First-principles data

PET-OMat-S (machine-learned potential) run on Fe3PtNi2 in C2/m finished: volume = 12 Å³/atom